Computed values

| formula | system | method | remark | result |
|---|---|---|---|---|
| amorphous InGaZnO4 of low density (4.75 g/cm³) | O atom (neighbours Ga at 1.81 Å (which has 4 O), Ga at 1.86 Å (4 O), In at 2.08 Å (5 O)), defect-free, quenched sample 4 | LAK ΔSCF on r2SCAN geometries | not checked against measurements; a learned potential made the glass | core-electron binding energy shift ΔCEBE of O 1s from the O mean in the defect-free film 0.51 eV |
| Cl-terminated α-cristobalite SiO₂(101) (4.9 Cl/nm²) | O atom (bonded to Si and Cl of the surface) of reacted atomic O (turned into ClO (with Cl from the slab, on Si)), adsorbed at an areal density of 0.61/nm² | r2SCAN ΔSCF on r2SCAN+rVV10 geometries | not checked against measurements; other products may be lower; less sure, as electrons probably drifted into a level that the hole pulls down | O 1s CLS relative to O coordinated to 2 H in an isolated H₂O molecule -0.56 eV; screening contribution to the O 1s binding energy shift with respect to O bound to 2 H atoms in gaseous H₂O -2.78 eV |